Formula; Symmetry; Case; Method; Remark; Direct non-radiative multiphonon capture cross-section for holes at 300 K, defect initially in charge state 0 [cm²]
zinc-blende GaAs; F-43m; Ta atom occupying a Ga lattice site, total magnetic moment 1 μB for q = +1 and 2 μB for q = 0; DD-r2SCAN + one-dimensional multiphonon theory with HSE06 coupling; "from an extrapolated curve; other routes probably dominate; such values missed their lab check badly, and real capture can be far faster"; 1.1e-22